{"compound": "rock-salt KCl", "space_group": "Fm-3m", "system": "O substituting for Cl, 25% O", "method": "GGA-PBEsol", "net spin moment of the cell [μB]": 1, "largest spin moment on one atom [μB]": 0.543}